With r2SCAN+U, we obtain for BaDy2CoO5 (Immm) a mean Bader effective charge QB of Ba of 1.55 e, a mean Bader effective charge QB of Dy of 2.13 e, a mean Bader effective charge QB of Co of 1.31 e and a mean Bader effective charge QB of O of -1.42 e.
Calculations on SrMgCo(PO4)2 (P-1) with r2SCAN+U yield a mean Bader effective charge QB of Sr of 1.71 e, a mean Bader effective charge QB of Mg of 1.78 e, a mean Bader effective charge QB of Co of 1.44 e, a mean Bader effective charge QB of P of 3.87 e and a mean Bader effective charge QB of O of -1.58 e.
Calculations on orthorhombic neptunium with r2SCAN yield a mean Bader effective charge QB of Np of 0.00 e.
Calculations on CaPdZn2Si (Imm2) with r2SCAN yield a mean Bader effective charge QB of Ca of 1.42 e, a mean Bader effective charge QB of Pd of -0.90 e, a mean Bader effective charge QB of Zn of -0.11 e and a mean Bader effective charge QB of Si of -0.30 e.
Calculations on Ag5In3 (C2/c) with r2SCAN yield a mean Bader effective charge QB of Ag of -0.17 e and a mean Bader effective charge QB of In of 0.28 e.
With r2SCAN+U, we obtain for LiTl2CeBr6 (P21/c) a mean Bader effective charge QB of Li of 0.92 e, a mean Bader effective charge QB of Tl of 0.72 e, a mean Bader effective charge QB of Ce of 1.99 e and a mean Bader effective charge QB of Br of -0.72 e.
With r2SCAN, we obtain for vanadyl arsenate (P21/c) a mean Bader effective charge QB of V of 2.33 e, a mean Bader effective charge QB of As of 2.88 e and a mean Bader effective charge QB of O of -1.04 e.
Calculations on La2CuPN (P21/m) with r2SCAN yield a mean Bader effective charge QB of La of 1.60 e, a mean Bader effective charge QB of Cu of -0.02 e, a mean Bader effective charge QB of P of -1.47 e and a mean Bader effective charge QB of N of -1.70 e.
With r2SCAN+U, we obtain for KPuMo2O8 (P-3m1) a mean Bader effective charge QB of K of 0.89 e, a mean Bader effective charge QB of Pu of 2.29 e, a mean Bader effective charge QB of Mo of 2.76 e and a mean Bader effective charge QB of O of -1.09 e.
Calculations on Sc6As5S (C2/m) with r2SCAN yield a mean Bader effective charge QB of Sc of 1.68 e, a mean Bader effective charge QB of As of -1.72 e and a mean Bader effective charge QB of S of -1.48 e.
Calculations on EuAl2Si2 (P-3m1) with r2SCAN yield a mean Bader effective charge QB of Eu of 1.32 e, a mean Bader effective charge QB of Al of 1.81 e and a mean Bader effective charge QB of Si of -2.47 e.
With r2SCAN, we obtain for Zr2ZnGa (P21/m) a mean Bader effective charge QB of Zr of 1.20 e, a mean Bader effective charge QB of Zn of -1.06 e and a mean Bader effective charge QB of Ga of -1.35 e.
Calculations on YCu3Zn2 (Cmmm) with r2SCAN yield a mean Bader effective charge QB of Y of 1.69 e, a mean Bader effective charge QB of Cu of -0.44 e and a mean Bader effective charge QB of Zn of -0.19 e.
Calculations on In8GaSn6 (R-3) with r2SCAN yield a mean Bader effective charge QB of In of 0.09 e, a mean Bader effective charge QB of Ga of -0.16 e and a mean Bader effective charge QB of Sn of -0.10 e.
With r2SCAN, we obtain for LaCo5P2 (Immm) a mean Bader effective charge QB of La of 1.45 e, a mean Bader effective charge QB of Co of -0.01 e and a mean Bader effective charge QB of P of -0.70 e.
Calculations on PaGe3 (Pm-3m) with r2SCAN yield a mean Bader effective charge QB of Pa of 1.54 e and a mean Bader effective charge QB of Ge of -0.51 e.
Calculations on K2MnBr4 (P21/m) with r2SCAN+U+rVV10 yield a mean Bader effective charge QB of K of 0.86 e, a mean Bader effective charge QB of Mn of 1.28 e and a mean Bader effective charge QB of Br of -0.75 e.
With r2SCAN+rVV10, we obtain for Rb2LiScCl6 (Fm-3m) a mean Bader effective charge QB of Rb of 0.88 e, a mean Bader effective charge QB of Li of 0.92 e, a mean Bader effective charge QB of Sc of 2.02 e and a mean Bader effective charge QB of Cl of -0.78 e.
Calculations on Ca2Pd3Ga4Ge (P-4m2) with r2SCAN yield a mean Bader effective charge QB of Ca of 1.43 e, a mean Bader effective charge QB of Pd of -1.00 e, a mean Bader effective charge QB of Ga of 0.14 e and a mean Bader effective charge QB of Ge of -0.43 e.
Calculations on RbSn2MoF8 (P-1) with r2SCAN+U yield a mean Bader effective charge QB of Rb of 0.92 e, a mean Bader effective charge QB of Sn of 1.60 e, a mean Bader effective charge QB of Mo of 2.15 e and a mean Bader effective charge QB of F of -0.78 e.
Calculations on Y4BBr6 (Pbam) with r2SCAN+rVV10 yield a mean Bader effective charge QB of Y of 1.79 e, a mean Bader effective charge QB of B of -2.58 e and a mean Bader effective charge QB of Br of -0.76 e.
Calculations on Ti3MoGa (Cmcm) with r2SCAN yield a mean Bader effective charge QB of Ti of 0.86 e, a mean Bader effective charge QB of Mo of -1.29 e and a mean Bader effective charge QB of Ga of -1.17 e.
Calculations on Ba2Au3Ga4Si (P-4m2) with r2SCAN yield a mean Bader effective charge QB of Ba of 1.29 e, a mean Bader effective charge QB of Au of -1.07 e, a mean Bader effective charge QB of Ga of 0.26 e and a mean Bader effective charge QB of Si of -0.43 e.
Calculations on delafossite LuAgO2 with r2SCAN yield a mean Bader effective charge QB of Ag of 0.49 e, a mean Bader effective charge QB of Lu of 2.19 e and a mean Bader effective charge QB of O of -1.34 e.
Calculations on Sr3Au2 (R-3) with r2SCAN yield a mean Bader effective charge QB of Sr of 1.22 e and a mean Bader effective charge QB of Au of -1.83 e.
With r2SCAN, we obtain for Rb2TiTeO6 (R3) a mean Bader effective charge QB of Rb of 0.87 e, a mean Bader effective charge QB of Ti of 2.34 e, a mean Bader effective charge QB of Te of 3.37 e and a mean Bader effective charge QB of O of -1.24 e.
Calculations on SrIr2Sn2 (I4/mmm) with r2SCAN yield a mean Bader effective charge QB of Sr of 1.43 e, a mean Bader effective charge QB of Ir of -1.25 e and a mean Bader effective charge QB of Sn of 0.53 e.
With r2SCAN, we obtain for NaCe3S6 (Cmc21) a mean Bader effective charge QB of Na of 0.86 e, a mean Bader effective charge QB of Ce of 1.97 e and a mean Bader effective charge QB of S of -1.13 e.
Calculations on NiZnSn (P4/nmm) with r2SCAN yield a mean Bader effective charge QB of Ni of -0.35 e, a mean Bader effective charge QB of Zn of 0.14 e and a mean Bader effective charge QB of Sn of 0.21 e.
With r2SCAN, we obtain for Rb2NpIr3O12 (R-3m) a mean Bader effective charge QB of Rb of 0.92 e, a mean Bader effective charge QB of Np of 2.82 e, a mean Bader effective charge QB of Ir of 2.22 e and a mean Bader effective charge QB of O of -0.94 e.
With r2SCAN, we obtain for Ni5IrZn6 (Cmmm) a mean Bader effective charge QB of Ni of -0.18 e, a mean Bader effective charge QB of Ir of -0.94 e and a mean Bader effective charge QB of Zn of 0.31 e.
With r2SCAN, we obtain for YPt3Al5 (Pnma) a mean Bader effective charge QB of Y of 1.81 e, a mean Bader effective charge QB of Pt of -3.77 e and a mean Bader effective charge QB of Al of 1.90 e.